Simulation summary

## NbTa$_{2}$B$_{2}$ [#127]
r²SCAN results
mean interband ε2 from 800 to 2500 nm: 33

## Rh$_{2}$GeP [#14]
r²SCAN results
mean interband ε2 from 800 to 2500 nm: 14

## Ca5Au2Ga [I4/mcm]
r²SCAN results
mean interband ε2 from 800 to 2500 nm: 35

## PdAsSe$_{3}$ [#11]
r2SCAN+rVV10 results
mean interband ε2 from 800 to 2500 nm: 27